| Formula | Space group | Case | Functional | Remark | Result |
|---|---|---|---|---|---|
| MnFe5Co2 | #139 | - | WC | - | density of states within about 0.2 eV of the Fermi energy 0.925 states/eV per atom; spin polarisation in the vicinity of the Fermi level 35.12 %; maximum local spin moment 2.376 μ_B |
| La2Ni4ZnAl3 | #115 | - | LDA | - | density of states within about 0.2 eV of the Fermi energy 0.781 states/eV per atom |
| Ti2MnFeIr2Al2 | #115 | in the Hf2MnFeIr2Al2 lattice | r2SCAN+rVV10 | - | density of states within about 0.2 eV of the Fermi energy 0.505 states/eV per atom; spin polarisation in the vicinity of the Fermi level 15.40 %; maximum local spin moment 3.952 μ_B |
| FePt2Pd6 | #12 | under +4.5% shear between [001] and [010] | r²SCAN | - | density of states within about 0.2 eV of the Fermi energy 0.894 states/eV per atom; spin polarisation in the vicinity of the Fermi level -23.16 %; maximum local spin moment 3.609 μ_B; strain energy per atom 8.793 meV/atom; shear stress 4.219 GPa |
| NbPd3Au5 | #44 | - | MS0 | doubtful: the average over energy may be far from the value at the Fermi level itself, and can even change the other way | density of states within about 0.2 eV of the Fermi energy 0.732 states/eV per atom |
| Ru3ZnSi2 | #123 | - | LDA | - | density of states within about 0.2 eV of the Fermi energy 0.633 states/eV per atom |
| Co3Sn2AgIn2 | #160 | in the Co3Ni2AgIn2 lattice | r²SCAN | - | density of states within about 0.2 eV of the Fermi energy 0.513 states/eV per atom; spin polarisation in the vicinity of the Fermi level -34.01 %; maximum local spin moment 0.976 μ_B |
| ScHf2NbC4 | #10 | - | HSE06 | - | density of states within about 0.2 eV of the Fermi energy 0.105 states/eV per atom |
| ScNb2Al4 | #139 | - | PBEsol+U | - | density of states within about 0.2 eV of the Fermi energy 0.475 states/eV per atom |
| CrB-type LaGa | - | - | vdW-DF3-opt2 | - | density of states within about 0.2 eV of the Fermi energy 1.034 states/eV per atom; Fermi velocity averaged over the Fermi surface 2.283 10⁵ m/s |
| AuPbBi | P3m1 | +2% biaxial strain in the (0001) plane | HSE06 | - | density of states within about 0.2 eV of the Fermi energy 0.323 states/eV per atom; Fermi velocity averaged over the Fermi surface 8.966 10⁵ m/s |
| Hf2Ru | #139 | in the Nb2Ru lattice | r²SCAN | - | density of states within about 0.2 eV of the Fermi energy 0.792 states/eV per atom; Fermi velocity averaged over the Fermi surface 4.150 10⁵ m/s |
| ZrPo | #194 | uniaxial [1-100] strain of +1% | HSE06 | - | density of states within about 0.2 eV of the Fermi energy 0.272 states/eV per atom; strain energy per atom 0.423 meV/atom; uniaxial stress (tension positive) 0.681 GPa |
| PtGe3Ni2Si3 | #38 | - | rSCAN | - | density of states within about 0.2 eV of the Fermi energy 0.381 states/eV per atom |
| BaLa2Ir | #166 | (0001) in-plane biaxial strain of +0.5% | r²SCAN | - | density of states within about 0.2 eV of the Fermi energy 0.871 states/eV per atom; strain energy per atom 0.346 meV/atom; half-trace of the in-plane stress tensor (compression negative) 0.301 GPa |
| TaWIr3Co3 | #38 | - | HSE06 | - | density of states within about 0.2 eV of the Fermi energy 0.169 states/eV per atom; spin polarisation in the vicinity of the Fermi level 17.52 %; maximum local spin moment 1.807 μ_B |
| ZrIr2Pt | P4/mmm | - | LAK | - | density of states within about 0.2 eV of the Fermi energy 0.437 states/eV per atom; Fermi velocity averaged over the Fermi surface 5.919 10⁵ m/s |
| Ta2C | I4/mcm | - | r²SCAN | - | density of states within about 0.2 eV of the Fermi energy 0.437 states/eV per atom |
| Sc3S | Cmcm | - | r2SCAN-L | - | density of states within about 0.2 eV of the Fermi energy 0.937 states/eV per atom |
| Ag9Au | #47 | - | LDA | doubtful: the k-mesh, or the interpolation on it, may be too coarse | density of states within about 0.2 eV of the Fermi energy 0.267 states/eV per atom |
| SrAu2 | P6/mmm | - | HSE12s | - | density of states within about 0.2 eV of the Fermi energy 0.279 states/eV per atom; Fermi velocity averaged over the Fermi surface 9.216 10⁵ m/s |
| In3AlP4 | #166 | uniaxial ε_[0001] = +3%, ε⊥ = 0 | GGA-PBEsol | doubtful | density of states within about 0.2 eV of the Fermi energy 0.498 states/eV per atom |
| SrNiAl2 | Cmcm | - | GGA-PBEsol | - | density of states within about 0.2 eV of the Fermi energy 0.505 states/eV per atom; shear modulus (VRH average) 40.10 GPa; VRH Young's modulus 98.15 GPa; Voigt-Reuss-Hill Poisson ratio ν_VRH 0.224; aggregate compressional wave velocity VP 5.235 km s⁻¹; polycrystalline shear wave velocity 3.123 km s⁻¹ |
| Ni2Co5Cu | #65 | in the Pt2Co5Cu lattice | MS-B86bl | - | density of states within about 0.2 eV of the Fermi energy 0.921 states/eV per atom; spin polarisation in the vicinity of the Fermi level -67.69 %; maximum local spin moment 1.891 μ_B |